Calculated properties

DFT-HSE06 gives monoclinic TbO(OH) an electronic permittivity of 3.37, a refractive index of 1.84, a birefringence of 0.062, a reflectance below the gap of 0.087 and an electronic polarisability of 4.72 Å³ per formula unit.
r²SCAN+rVV10 predicts that WMo3Se2S6 (space group P-6m2) (at 600 K) has a cubic forces at classical thermal displacements percent of harmonic of 17, a four phonon percent of heat carrying phonons scattering of 6 and a tunnelling percent of conductivity of 0.00.
r²SCAN+SOC predicts that n-type conduction in monoclinic KBe2B3O7 (space group C2/c, no. 15) has a Seebeck coefficient at 900 K (doping 1e+18 per cm³) of -567 μV/K, a Seebeck coefficient at 900 K (doping 1e+19 per cm³) of -370 μV/K and a Seebeck coefficient at 900 K (doping 1e+20 per cm³) of -183 μV/K.
r²SCAN+SOC predicts that n-type conduction in beta-Ag2MoO4 has a highest power factor over relaxation time (300 K) of 5.8 ×10¹⁰ W/(m K² s), a highest power factor over relaxation time (600 K) of 14 ×10¹⁰ W/(m K² s) and a highest power factor over relaxation time (900 K) of 22 ×10¹⁰ W/(m K² s).
HSE06+SOC predicts that holes in tetragonal barium strontium telluride BaSrTe4 (space group P4/nbm, no. 125) has a Seebeck coefficient at 600 K (doping 1e+18 per cm³) of 495 μV/K, a Seebeck coefficient at 600 K (doping 1e+19 per cm³) of 300 μV/K and a Seebeck coefficient at 600 K (doping 1e+20 per cm³) of 127 μV/K.
r²SCAN+rVV10 predicts that tetragonal magnesium aluminum telluride MgAl2Te4 (space group I-42m, no. 121) (600 K) has a median speed (heat carriers along the best direction) of 1.4 km/s and a median lifetime (heat carriers along the best direction) of 11 ps.
r²SCAN+rVV10 predicts that C4H6MnN6O3 (space group P21/c) has a vibrational free energy (50 K) of 169 meV/atom, a vibrational free energy (100 K) of 167 meV/atom, a vibrational free energy (200 K) of 158 meV/atom, a vibrational free energy (298 K) of 144 meV/atom, a vibrational free energy (600 K) of 73 meV/atom and a vibrational free energy (1000 K) of -65 meV/atom.
r²SCAN+U predicts that Sr6BiFe(BO3)6 (space group R-3) (at 300 K) has a lattice thermal conductivity within one 100 nm grain (a) of 1.1 W/(m K), a lattice thermal conductivity within one 100 nm grain (b) of 1.1 W/(m K) and a lattice thermal conductivity within one 100 nm grain (c) of 1.4 W/(m K).
r²SCAN+rVV10 and r²SCAN predicts that tetragonal silver scandium gallium selenide Ag2ScGaSe4 (space group I-4, no. 82) has a largest longitudinal e of 0.17 C/m², a largest longitudinal d of 7.0 pC/N, a largest shear d of 16.3 pC/N, a size of hydrostatic d of 0.0 pC/N, a largest longitudinal g of 78.0 mV m/N and a largest thickness coupling k2 of 0.4 %.
HSE06+SOC predicts that n-type conduction in tetragonal Ag2SO4 (space group I-42m, no. 121) has a Seebeck coefficient at 300 K (doping 1e+18 per cm³) of -406 μV/K, a Seebeck coefficient at 300 K (doping 1e+19 per cm³) of -215 μV/K and a Seebeck coefficient at 300 K (doping 1e+20 per cm³) of -70 μV/K.
DFT-r2SCAN gives D88 Zr5Si3 a highest phonon frequency of 367 cm-1, a mean phonon frequency of 214 cm-1, a Debye temperature of the mean phonon frequency of 411 K, a widest phonon gap of 21 cm-1, a zero point energy of 39.9 meV/atom and an isochoric specific heat at 298 K of 0.335 J/(g K). As measured, it has a Debye temperature of 434 K (calorimetric, low-temperature specific heat).
DFT-r2SCAN predicts that MgPt(BO3)2 (space group R-3) (remark: without LO-TO splitting) has a highest zone-center phonon frequency of 1294 cm⁻¹.